Crystal	Space group	Case	Functional	Remark	Result
the aqueous reaction HF + SiF3(SiH(SiH3)2) → SiF4 + SiH2(SiH3)2	-	undissociated molecules at 1 mol/L in pure water, no explicit solvent	ωB97M-V/C-PCM//B3LYP-D4	checked against only a few measurements	ΔG$_{rxn}$ at 25 °C -125.6 kJ/mol
single Sb atom adsorbed on the pristine β-Si$_{3}$N$_{4}$(0001) surface	-	-	rev-vdW-DF2	not checked against measurements; the surface is metastable, as it has a lower form	E$_{ad}$, free-atom reference (negative for exothermic adsorption) -3.134 eV
IrO(CH$_{2}$CHCH$_{2}$) on Ir(100)	-	-	rev-vdW-DF2	-	shortest bond from adsorbate Ir to surface Ir 2.58 angstrom; shortest C–Ir bond length between adsorbate and surface 2.12 angstrom; shortest O–Ir bond length between adsorbate and surface 1.93 angstrom; Ir–C bond length in the adsorbate 2.04 angstrom; intra-adsorbate C–C bond length 1.49 angstrom; Ir–O bond length in the adsorbate 1.88 angstrom
TiN(111) with NH adsorbed at 100% of the lattice positions that the next N atoms would occupy	-	surface Ti atom (bonded to 3 N, and to 2 Cl of the adsorbate; 1.0 Å above the adsorbate-free surface's top heavy atom) beside reacted Cl2 (split into 2 × Cl (on Ti)), coverage 1.08 per nm²	RPBE ΔSCF on r²SCAN+rVV10 geometries	its lab check passed, but had no case like this; an idealized termination; its calibration, in a metal, may not carry over; other products may be lower	Ti 2p3/2 binding energy (referenced to the Fermi level, calibrated to one measured line) 455.73 eV
hydroxylated α-cristobalite SiO$_{2}$(101) (single silanols, 4.9 OH/nm²)	-	band of the Hf-O stretch of O bonded to Hf and Ti (mixed with the Hf-O stretch of OH bonded to Hf; one mode per cell) at the reacting site after the step Hf-O-H* + Ti(OMe)4 → Hf-O-Ti(OMe)3* + MeOH (earlier: HfCl4 binds at O-H and loses Cl as HCl, then H2O replaces the grafted group's Cl with OH, releasing HCl (three times)), 1.6 nm² cell	GGA-PBEsol	not checked against measurements; the product may have lower forms; less sure, as it couples to atoms that were held; rough, from few k-points	absolute IR intensity A per cell (E ∥ surface, both directions summed) 420 km/mol
the gas-phase dissociative ionization e⁻ + Mg(OH)(acac) → Mg(acac) + OH⁺ + 2 e⁻	-	acac: acetylacetonato	PBE0-D3(BJ)//ωB97X-D3(BJ)	not checked against measurements	reaction threshold energy from thermochemistry at 0 K 17.61 eV
V_Ga near the interface of Si$_{3}$N$_{4}$ on the polar faces of Al$_{0.25}$Ga$_{0.75}$N	-	3.9 Å into the Al0.25Ga0.75N from interface 2, the N face, (000-1), of Al0.25Ga0.75N against Si3N4, at a site bonded to 4 N	HSE	one site in one model; a nearby site is lower; a lower state of another sort isn't counted; this method missed its lab check	vertical transition level relative to the valence band maximum of Al$_{0.25}$Ga$_{0.75}$N, q = 0 → -1 2.41 eV; reorganisation energy released in charge state -1 after vertical charge transition from 0 0.70 eV; vertical transition level relative to the valence band maximum of Al$_{0.25}$Ga$_{0.75}$N, q = -1 → 0 1.10 eV; reorganisation energy released in charge state 0 after vertical charge transition from -1 0.61 eV; 1D configuration coordinate offset ΔQ, charge states 0/-1 1.6 amu^½ Å
reaction dmap* → CH3N(CH2)CH2CH(CH3)O* + H* on Al/Cu-terminated θ-CuAl2(101)	-	dmap: 1-dimethylamino-2-propoxide	rev-vdW-DF2	not checked against measurements; the surface itself rearranges	energy of reaction with all species adsorbed separately 0.52 eV
cubic SrTiO$_{3}$ (Pm-3m) with a 2.08% H fraction on the O sublattice (1.0×10²¹ cm⁻³)	-	periodic array of neutral dopants, at the undoped r2SCAN lattice, no spin-orbit coupling	TASK on r²SCAN geometries	not checked against measurements	band velocity at the Fermi surface normalized to the undoped band's (corrected for the dopant array's band folding) 0.95; Bloch spectral weight of the unfolded band at the Fermi level E$_{F}$ 98 %; H contribution to the band at the Fermi level 0.0 %; projection of the pristine host band onto the atom the dopant replaces, at the Fermi surface 0.0 %
reaction Rh(acac)3* → Rh(CH3C(O)CC(CH3)O)(acac)2* + H* on Al/Rh-terminated RhAl(110)	-	acac: acetylacetonate	harmonic transition-state theory on optB88-vdW//rev-vdW-DF2	the same calculation in rev-vdW-DF2 missed its lab check on barriers; the surface itself rearranges; close to its periodic image, so may depend on the cell's size; the barrier may be far too high, as the path may not begin at the reactant's lowest pose	log10 k$_{b}$ (s⁻¹ per site, unit coverages) at 300 °C -16.0
alpha-Al2O3	R-3c	Nb on Al's site, charge 0, spin 1, about C3 symmetry, nucleus: Nb with 6 O at 2.04 to 2.13 Å, part of the defect and with the most spin	HSE	transition-metal guests' couplings missed their lab check; much of the isotropic part may be the PAW potential's error; the PAW potential put a test molecule's isotropic part far off; the orbital term is left out, and may be large	⁹³Nb principal hyperfine coupling constant of smallest magnitude -218 MHz; principal component of A(⁹³Nb) with the second-largest absolute value -218 MHz; principal component of A(⁹³Nb) with the largest absolute value -336 MHz; core spin-polarization correction to the Fermi-contact hyperfine parameter a$_{iso}$ of ⁹³Nb -45.1 MHz
interstitially incorporated V in amorphous Ta$_{39}$Al$_{14}$N$_{47}$	-	relaxed from the largest voids, mean over sites	PBEsol on r²SCAN geometries	the same calculation in r2SCAN missed its lab check; a learned potential made the glass; single hops understate the barrier to diffusion	lowest barrier for a single hop 1.29 eV; solution energy at the saddle point of the lowest-barrier hop, relative to bulk V 1.96 eV
defect complex of N_O and H near the interface of amorphous SiO$_{2}$ on amorphous InGaZnO$_{4}$	-	6.3 Å into the amorphous InGaZnO4 from interface 2	HSE	one site in one model; includes a wider rearrangement of the stack; an unsure charge correction; its depth differs with its charge; the passivant doesn't stay bonded at the defect; not checked against measurements	E$_{b}$ (positive if bound) vs. interstitial H 6.0 Å into amorphous InGaZnO$_{4}$, E$_{F}$ at the valence band maximum of amorphous InGaZnO$_{4}$ 0.16 eV; E$_{B}$, positive when bound, relative to interstitial H 6.0 Å deep in amorphous InGaZnO$_{4}$, E$_{F}$ at the centre of the amorphous InGaZnO$_{4}$ gap 0.16 eV
amorphous In-Ga-O with In:Ga = 3:1	-	O atom (bonded to 3 In and 1 Ga; to 2 In and 1 Ga without the defect; 3.33 Å from the defect) at interstitial H (charge -1; as a hydroxyl; nearest metals In at 2.6 Å, In at 2.6 Å, In at 2.7 Å, In at 2.7 Å and In at 3.1 Å)	r²SCAN	such values missed their lab check; a learned potential made the glass; metals trap two of the electrons, and in HSE06 such forms are almost never as stable as charge +1; includes a lasting rearrangement of the glass	C_Q(¹⁷O) 2.26 MHz; electric-field-gradient (EFG) asymmetry η 0.63
6-layer stack of WS$_{2}$ in AbA BcB AbA BcB CaC BcB stacking	-	sites lettered from the bottom, anions in capitals	LDA	not checked against measurements	computed band gap 0.91 eV
Re(0001) (clean surface)	-	ordered monolayer of the amine C4H11N (R-NH2 → RNH2*, R = butyl), 4.36 molecules per nm², 2 per cell	BEEF-vdW on rev-vdW-DF2 geometries	this kind of calculation missed its lab check; such changes were mostly too negative	change in work function after coating (Δφ) -2.74 eV
zinc-blende ZnSe	F-43m	interstitial H next to interstitial H, charge 0, D2d symmetry, local vibrational mode: the 2nd highest of 3, mainly a rattling of the whole H2 molecule, 2-fold degenerate	r²SCAN	-	deuterium isotope shift of the vibrational frequency in the harmonic approximation (both defect H atoms replaced by D) -192.7 1/cm; harmonic H/D frequency ratio with both H atoms of the defect replaced by D 1.406
gas-phase ion-pair formation e⁻ + GeEt2Cl2 → GeEtCl2⁻ + C2H5⁺ + e⁻	-	-	CCSD(T)//ωB97X-D3(BJ)	not checked against measurements	reaction threshold energy from thermochemistry at 0 K 8.53 eV
P at a subsurface interstitial site of Mo(100)	-	1.3 P atoms/nm², most stable site 2.15 to 4.3 Å deep	RPBE on rescaled rev-vdW-DF2 geometries	the same calculation in rev-vdW-DF2 missed its lab check on pure metals	absorption energy of P relative to PH$_{3}$(g) − 3/2 H$_{2}$(g) (negative = exothermic) 3.30 eV; energy relative to adsorbed P 6.22 eV
3C-GaP	-	Pt$_{\mathrm{Ga}}$, charge +1, spin 1, about Cs symmetry, nucleus: Pt with 4 P at 2.31 to 2.34 Å, part of the defect and with the most spin	HSE	the ground state is unsure	Voronoi spin population of the atom 0.596 electrons; spin-up minus spin-down s occupation in the atom's PAW sphere -0.003 electrons; l = 1 component of the spin population in the atom's PAW sphere 0.039 electrons; d contribution to the site's PAW-sphere spin magnetisation 0.381 electrons
a-InGaZnO (In:Ga:Zn = 1:1:2)	-	mean spectrum of 8 random O atoms, defect-free, quenched sample 6, 1 eV broadening, energy scale calibrated to ZnO's measured peak	LAK with a full core hole on r²SCAN geometries	not checked against measurements; a learned potential made the glass	O K-edge peak absorption cross section (single peak) 0.94 Mb
amorphous In-Ga-Zn oxide (In:Ga:Zn = 3:1:1)	-	O atom (bonded to 2 In and 2 Ga; 2.78 Å from the defect) at an O vacancy holding one H (charge +1; as H on metal; the missing O was bonded to 1 In and 2 Ga; nearest metals Ga at 1.9 Å, Ga at 2.2 Å, In at 2.8 Å, In at 3.4 Å and In at 3.5 Å)	HSE06 on r²SCAN geometries	such values missed their lab check; a learned potential made the glass	C_Q(¹⁷O) 2.76 MHz
Hf1 O4 Si1	No. 141	Ti$_{\mathrm{Hf}}$-V$_{\mathrm{Si}}$, charge -1, spin 1/2, about C2v symmetry, nucleus: Ti with 6 O at 1.75 to 2.37 Å, part of the defect, 3.43 Å from the atom with the most spin	r²SCAN on HSE06 geometries	-	Voronoi spin population of the atom 0.000 electrons
Sr and Sn co-doped wurtzite GaN (12.5% and 12.5% of cation sites, respectively)	-	stress-free, one quasi-random Ga36Sr6Sn6N48 cell, lowest unconstrained path found for polarization reversal in 48 formula units	HSE06 on r²SCAN+rVV10 geometries	not checked against measurements	ferroelectric switching barrier 75.8 meV per formula unit
interstitial H in amorphous In-Ga-Zn oxide (In:Ga:Zn = 4:1:1)	-	-	HSE06 (relaxed in HSE06)	a learned potential made the glass; not checked against measurements; the RPA puts such levels lower in energy	standard deviation over sites of the (+1/-1) transition level (only hydride configurations counted for charge -1) 0.17 eV
zinc-blende SiGe	F-43m	Zn on Si's site, an ordered alloy, charge 0, spin 1, about C3v symmetry, nucleus: Ge with 3 Si at 2.37 to 2.40 Å and 1 Zn at 2.46 Å, with the most spin, mean of 3 alike	PBEsol on HSE06 geometries	probably depends on the cell's size	Voronoi spin population of the atom 0.104 electrons
Si$_{4}$O$_{5}$N$_{2}$ in non-crystalline form	-	reaction Si-N + HBr → Si-Br + H-N of one molecule with one Si-N bond, at one 1.73 Å bond picked as typical, with the attacked Si bonded to 3 O and 1 N, and the leaving N to 3 Si at angles of 111° and 117° to the bond	PBE0-D3(BJ) on r²SCAN+rVV10 geometries	a learned potential made the glass; the attacked bond doesn't fully break	computed E$_{g}$(Γ) of the product cell 6.29 eV
a-InGaZnO (In:Ga:Zn = 2:1:1)	-	O atom (bonded to 4 In; 3.69 Å from the defect) at interstitial H (charge -1; as a hydroxyl; nearest metals Zn at 2.6 Å, In at 2.7 Å, In at 3.0 Å, In at 3.1 Å and In at 3.1 Å)	r²SCAN	not checked against measurements; a learned potential made the glass; metals trap two of the electrons, and in HSE06 such forms are almost never as stable as charge +1; includes a lasting rearrangement of the glass; without the cell's charged background, about 0.2 eV higher per unit of positive charge; with the core hole its sign may differ	initial-state ΔBE(O 1s) vs. the O mean in the defect-free film 0.54 eV; O 1s binding energy shift without final-state effects, relative to the same atom in the absence of the defect -0.21 eV
the reactant complex of the gas-phase protolysis Ta(OH)3Br2 + H2O → Ta(OH)4Br + HBr	-	singlet	ωB97X-D3(BJ)	-	entropy change from the isolated reactants at 298 K and 1 bar -133.4 J/(mol K); q$_{Hirshfeld}$ (first reactant fragment) -0.19 e
hexagonal GaN	-	As$_{\mathrm{N}}$-V$_{\mathrm{N}}$, net spin 1 μB at charge +2 and 0 μB at charge +1	HSE06 + one-dimensional multiphonon theory	one charge is never the lowest (negative U); such values missed their lab check badly, and real capture can be far faster	direct NMP hole capture cross section, 300 K, charge state +1 7.2e-17 cm²; direct NMP hole capture cross section, 150 K, charge state +1 1.7e-17 cm²; direct NMP hole capture cross section, 450 K, charge state +1 1.3e-16 cm²; direct multiphonon hole capture coefficient at 300 K for the defect in charge state +1 7.2e-10 cm³/s; E$_{a}$ of the hole-capture cross-section σ$_{p}$(T) around 300 K (initial charge state q = +1) 0.04 eV
Si migration along the Σ5 (310)[001] symmetric tilt grain boundary in fcc Rh	-	-	GGA-PBEsol	the same calculation in r2SCAN missed its lab check	segregation energy from the Rh lattice interior, most stable bulk site as reference (negative = stable segregation) -0.70 eV
decomposition of chemisorbed or physisorbed CH$_{3}$CH to surface-bound CH$_{2}$CH and H on Si/Ti-terminated Ti$_{5}$Si$_{3}$(0001)	-	-	harmonic transition-state theory on rev-vdW-DF2	this method missed its lab check on barriers; the program warned about an electronic state	log10 k$_{fwd}$ (s⁻¹) at 200 °C 5.5; log10 k$_{fwd}$ (s⁻¹) at 300 °C 6.8; log10 k$_{fwd}$ (s⁻¹) at 400 °C 7.8; log10 k$_{b}$ (s⁻¹ per site, unit coverages) at 300 °C -3.2